When Mo substitution for Si at the (114)[1$\bar{1}$0] symmetric tilt GB in C11b-type WSi$_{2}$ (1 solute atom per 0.82 nm²) is calculated with DFT (r2SCAN) (remark: not checked against measurements), the segregation energy at the most stable site, relative to a substitutional site in bulk WSi$_{2}$ (negative = favorable segregation) is -3.20 eV.